Computed values

[HSE] monoclinic MnPS3 (C2/m): computed bandgap = 2.94 eV; vs measured: band gap 3.0 eV (monoclinic)
[r2SCAN+rVV10] rhombohedral TaB2PO8 (R3) (remark: without LO-TO splitting): maximum zone-center phonon frequency (no LO-TO splitting) = 1210 cm-1